Simulation summary

| formula | symmetry | case | theory | remark | calculated Eg [eV] | experiment |
|---|---|---|---|---|---|---|
| UCuC₂ | P4/nmm, no. 129 | - | HSE | - | 0.0 | - |
| CaZn₇O₈ | P3m1, no. 156 | - | GGA-PBEsol | - | 1.0 | - |
| PtSeO₄ | Cmcm, no. 63 | at 5 GPa | DD-RSH-CAM | doubtful: the step to a band edge, which was taken from another method's bands, may not hold here | 2.2 | - |
| Sc₆Zr₃SO₂ | C2/m, no. 12 | - | r²SCAN | - | 0.0 | - |
| Pt₅Co₂Sn | I4/mmm, no. 139 | - | r²SCAN | - | 0.0 | - |
| RuNi₄Al₅ | P3m1, no. 156 | at 2 GPa | SOGGA | - | 0.0 | - |
| HfCr3C2N2 | C2/m | - | r2SCAN+rVV10 | - | 0.0 | - |
| NiFe | Pm3̄m, no. 221 | - | DFT-LDA | - | 0.0 | - |
| Cs₅AuO₂Se | P4/mmm, no. 123 | - | evGW0@r2SCAN | - | 2.3 | - |
| Sr₂ZrPdO₆ | Fm3̄m, no. 225 | - | CAM-B3LYP | - | 6.3 | - |
| magnesium metasilicate ilmenite | - | -3% biaxial strain in the (11-20) plane | DFT-LDA | - | 6.6 | unstrained MgSiO3 (enstatite, Pbca): band gap = 8.8 eV (300 K, normal-incidence specular reflectance) |
| Ti₄Ir₂Co₄NiPtAl₄ | I4̄2m, no. 121 | +2% uniaxial strain along [001] | BEEF-vdW | - | 0.0 | - |
| NaCl-type strontium monoxide | - | - | DD-r2SCANH | - | 5.9 | band gap = 5.8 eV |
| Cu₂ZnSnS₂Se₂ | P1, no. 1 | - | optB88-vdW | - | 0.0 | - |
| Li₂Bi₂O₂SSe | P4mm, no. 99 | - | rev-vdW-DF2 | - | 1.3 | - |
| YLuC₃N₆ | R3, no. 146 | on the lattice of LuScC3N6 | r²SCAN | - | 4.1 | - |
| phenacite-type trigermanium tetranitride | - | - | r²SCAN | - | 2.6 | - |
| B1 rubidium fluoride | - | - | GW (G0W0 from PBE) | - | 9.1 | band gap = 10.3 eV (NaCl structure) |
| Pt₃CuAl₄ | Pmmm, no. 47 | - | HSE | - | 0.0 | - |
| Pb₄Cd₂TeSSe₄ | C2, no. 5 | -1.6% biaxial strain in the (100) plane | GGA-PBEsol | - | 0.0 | - |
| Se3S2 | Cc | - | rev-vdW-DF2 | - | 1.4 | - |
| AgCNO | Pnnm, no. 58 | - | r²SCAN | - | 2.3 | - |
| K₂CAs₂ | C2/m, no. 12 | - | optB88-vdW | - | 1.3 | - |
| C₄H₃F₂N | Pbca, no. 61 | at 3 GPa | evGW0@PBEsol | - | 5.7 | - |